DFT results

| Crystal | Case | Functional | Remark | Result |
|---|---|---|---|---|
| bare W(110) surface | ordered monolayer of the phosphonic acid C8H19O3P (R-PO(OH)2 → RPO3* + H2, R = octyl), grafting density 3.54 molecules/nm², 1 per simulation cell | BEEF-vdW on rev-vdW-DF2 geometries | this kind of calculation missed its lab check; such changes were mostly too negative | change in work function on coating -1.49 eV |
| uncoated Cu2O(111) substrate | ordered monolayer of C6H6O (R-OH → RO* + H*, R = phenyl, H* on a surface anion), grafting density 4.84 molecules/nm², 3 per simulation cell | rev-vdW-DF2 | this kind of calculation missed its lab check; such changes were mostly too negative; a non-stoichiometric surface may be more stable; not every molecule is bonded to the surface; protons moved, so the layer isn't quite the equation's product; includes a rearrangement of the surface | change in work function on coating (the step in the vacuum level, with no band bending) -0.38 eV |
| bare Co(0001) surface | ordered monolayer of the thiol C11H24S (R-SH → RS* + ½ H2, R = undecyl), grafting density 3.81 molecules/nm², 1 per simulation cell | optB88-vdW on rev-vdW-DF2 geometries | this kind of calculation missed its lab check; such changes were mostly too negative; noisy by about 0.05 eV | change in work function on coating -1.71 eV |
| (101)-oriented α-cristobalite SiO2 with 4.9 × 10¹⁴ single ≡Si-OH groups per cm² | ordered monolayer of the silanetriol C7H10O3Si (O-H* + R-Si(OH)3 → O-Si(OH)2R* + H2O, R = benzyl), grafting density 2.45 molecules/nm², 1 per simulation cell | r2SCAN+rVV10 on rev-vdW-DF2 geometries | this kind of calculation missed its lab check; such changes were mostly too negative; the silanes aren't cross-linked | change in work function on coating (the step in the vacuum level, with no band bending) -1.13 eV |
| bare Ru(0001) | ordered monolayer of the phosphonic acid C12H27O3P (R-PO(OH)2 → RPO3* + H2, R = dodecyl), 3.17 molecules per nm², 1 per cell | rev-vdW-DF2 | this kind of calculation missed its lab check; such changes were mostly too negative | change in work function on coating -0.99 eV |
| bare m-WO3(001) surface | ordered monolayer of the sulfonic acid C18H38O3S (R-SO3H → RSO3* + H*, R = octadecyl, H* on a surface anion), grafting density 1.84 molecules/nm², 1 per simulation cell | r2SCAN+rVV10 on rev-vdW-DF2 geometries | this kind of calculation missed its lab check; such changes were mostly too negative; protons moved, so the layer isn't quite the equation's product | change in work function on coating (the step in the vacuum level, with no band bending) -0.47 eV |
| bare Cu(100) surface | ordered monolayer of the carboxylic acid C13H26O2 (R-COOH → RCOO* + ½ H2, R = dodecyl), grafting density 4.51 molecules/nm², 2 per simulation cell | r2SCAN+rVV10 on rev-vdW-DF2 geometries | this kind of calculation missed its lab check; such changes were mostly too negative | change in work function on coating -0.82 eV |
| bare m-HfO2(001) surface | ordered monolayer of the carboxylic acid C13H26O2 (R-COOH → RCOO* + H*, R = dodecyl, H* on a surface anion), grafting density 2.53 molecules/nm², 2 per simulation cell | rev-vdW-DF2 | this kind of calculation missed its lab check; such changes were mostly too negative; includes a rearrangement of the surface | change in work function on coating (the step in the vacuum level, with no band bending) -1.75 eV |
| bare Mo(110) surface | ordered monolayer of the amine C6H7N (R-NH2 → RNH2*, R = phenyl), grafting density 4.09 molecules/nm², 2 per simulation cell | optB88-vdW on rev-vdW-DF2 geometries | this kind of calculation missed its lab check; such changes were mostly too negative; noisy by about 0.05 eV | change in work function on coating -1.85 eV |
| bare Au(111) surface | ordered monolayer of the thiol C11H25NS (R-SH → RS* + ½ H2, R = 11-aminoundecyl), grafting density 3.92 molecules/nm², 2 per simulation cell | r2SCAN+rVV10 on rev-vdW-DF2 geometries | this kind of calculation missed its lab check; without the metal adatoms that real thiolates bind; such changes were mostly too negative; without the herringbone reconstruction | change in work function on coating -1.06 eV |
| clean TiO2 anatase (101) | ordered monolayer of the thiol C11H24S (R-SH → RS* + H*, R = undecyl, H* on a surface anion), grafting density 3.45 molecules/nm², 2 per simulation cell | r2SCAN+rVV10 on rev-vdW-DF2 geometries | this kind of calculation missed its lab check; such changes were mostly too negative; protons moved, so the layer isn't quite the equation's product | change in work function on coating (the step in the vacuum level, with no band bending) -1.07 eV |
| uncoated TiN(100) substrate | ordered monolayer of the sulfonic acid C12H26O3S (R-SO3H → RSO3* + ½ H2, R = dodecyl), grafting density 3.74 molecules/nm², 1 per simulation cell | rev-vdW-DF2 | this kind of calculation missed its lab check; such changes were mostly too negative | change in work function on coating 1.09 eV |
| β-Si3N4(0001) with OH at 6.0 × 10¹⁴ cm⁻² and NH at 6.0 × 10¹⁴ cm⁻² | ordered monolayer of the silanetriol C2H8O3Si (O-H* + R-Si(OH)3 → O-Si(OH)2R* + H2O, R = ethyl), grafting density 2 molecules/nm², 1 per simulation cell | optB88-vdW on rev-vdW-DF2 geometries | this kind of calculation missed its lab check; such changes were mostly too negative; the silanes aren't cross-linked | change in work function on coating (the step in the vacuum level, with no band bending) -0.82 eV |
| pristine (0001) face of the α polymorph of Al2O3 | ordered monolayer of the carboxylic acid C12H24O3 (R-COOH → RCOO* + H*, R = 11-hydroxyundecyl, H* on a surface anion), grafting density 3.41 molecules/nm², 2 per simulation cell | r2SCAN+rVV10 on rev-vdW-DF2 geometries | this kind of calculation missed its lab check; such changes were mostly too negative | change in work function on coating (the step in the vacuum level, with no band bending) -1.31 eV |
| bare Ag(111) surface | ordered monolayer of the carboxylic acid C13H26O2 (R-COOH → RCOO* + ½ H2, R = dodecyl), grafting density 5.56 molecules/nm², 2 per simulation cell | BEEF-vdW on rev-vdW-DF2 geometries | this kind of calculation missed its lab check; such changes were mostly too negative | change in work function on coating -0.07 eV |
| bare m-ZrO2(-111) surface | ordered monolayer of the amine C4H11N (R-NH2 → RNH2*, R = butyl), grafting density 4.51 molecules/nm², 2 per simulation cell | BEEF-vdW on rev-vdW-DF2 geometries | this kind of calculation missed its lab check; such changes were mostly too negative | change in work function on coating (the step in the vacuum level, with no band bending) -2.47 eV |
| bare rutile SnO2(110) | ordered monolayer of the thiol C12H26S (R-SH → RS* + H*, R = dodecyl, H* on a surface anion), 2.33 molecules per nm², 1 per cell | r2SCAN+rVV10 on rev-vdW-DF2 geometries | this kind of calculation missed its lab check; sensitive to the slab's thickness; such changes were mostly too negative | change in work function on coating (the step in the vacuum level, with no band bending) -1.15 eV |